According to r2SCAN ΔSCF on r2SCAN+rVV10 geometries, an F atom (in F2Hf; bonded to Hf; one of 2 alike) of reacted HfF4 (split into F2Hf (on O) and 2 × F (on Si)) on dehydrated amorphous SiO₂ surface exposing strained silicon atoms and bearing 1.4 free OH groups per square nanometer (surface coverage 0.69 nm⁻²) (remark: not checked against measurements; one small patch, and a learned potential made the glass; the surface is metastable, as it has a lower form; other products may be lower) has a F 1s core-electron binding energy shift (ΔCEBE) relative to F bound to Hf in an isolated HfF₄ molecule of -1.68 eV, an initial-state term of ΔE_B(F 1s) relative to F attached to Hf in HfF₄ gas of -0.78 eV and an electronic relaxation part of the fluorine 1s XPS shift, referenced to F attached to Hf in HfF₄ vapour of -0.90 eV.